Simulation summary

[r2SCAN+rVV10] Ir_3/CH3–Si(111) (one CH3 on each top-layer Si atom) (remark: this method missed its lab check; reactions weren't searched for, so a lower one may exist): energy of a form that breaks surface bonds, relative to the lowest intact form = -1.32 eV
[r2SCAN+rVV10] W_6/1T-HfS2 (monolayer) (remark: this method missed its lab check; reactions weren't searched for, so a lower one may exist): energy of a form that breaks surface bonds, relative to the lowest intact form = -1.66 eV
[r2SCAN+rVV10] 4-atom Rh cluster on TiN(111), with a full layer of O in the places of the next N, and H on one O in three (remark: an idealized termination; this method missed its lab check; reactions weren't searched for, so a lower one may exist): energy of a form that breaks surface bonds, relative to the lowest intact form = -2.13 eV
[r2SCAN+rVV10] Ag_5 cluster on the clean InP(110) surface (remark: this method missed its lab check; reactions weren't searched for, so a lower one may exist): energy of a form that breaks surface bonds, relative to the lowest intact form = -0.25 eV
[r2SCAN+rVV10] Au_3/Ge(100)-p(2×2), clean, asymmetric dimers (remark: this method missed its lab check; reactions weren't searched for, so a lower one may exist): energy of a form that breaks surface bonds, relative to the lowest intact form = -0.35 eV
[DFT (PBEsol)] a 4-atom W cluster on bare cubic TaN(100), distorted (remark: a soft, vacancy-free slab, unlike the real crystal; the same calculation in r2SCAN+rVV10 missed its lab check; reactions weren't searched for, so a lower one may exist): energy of a form that breaks surface bonds, relative to the lowest intact form = -0.66 eV
[r2SCAN+rVV10] W_n (n = 6) on an α-cristobalite SiO2(101) slab carrying 4.9 surface NH2 groups/nm² (remark: the surface is metastable, as it has a lower form; this method missed its lab check; reactions weren't searched for, so a lower one may exist): energy of a form that breaks surface bonds, relative to the lowest intact form = -0.97 eV
[r2SCAN+rVV10] W_2 cluster on the clean m-HfO2(-111) surface (remark: this method missed its lab check; reactions weren't searched for, so a lower one may exist): energy of a form that breaks surface bonds, relative to the lowest intact form = -0.37 eV
[r2SCAN+rVV10] a 5-atom Ti cluster on Al(111) (remark: this method missed its lab check; reactions weren't searched for, so a lower one may exist): energy of a form that breaks surface bonds, relative to the lowest intact form = -2.56 eV
[r2SCAN+rVV10] Ta2 cluster on defective freestanding 1L-MoS2, with 1 of every 16 top-face S atoms missing (remark: this method missed its lab check; reactions weren't searched for, so a lower one may exist): energy of a form that breaks surface bonds, relative to the lowest intact form = -0.80 eV
[DFT (PBEsol)] supported Mo_3 cluster on bare β-phase Mo2N(001) (remark: the same calculation in r2SCAN+rVV10 missed its lab check; reactions weren't searched for, so a lower one may exist): energy of a form that breaks surface bonds, relative to the lowest intact form = -0.23 eV
[r2SCAN+rVV10] 2-atom Al cluster on Ru(0001), with a full layer of H in fcc hollows (remark: this method missed its lab check; reactions weren't searched for, so a lower one may exist): energy of a form that breaks surface bonds, relative to the lowest intact form = -0.24 eV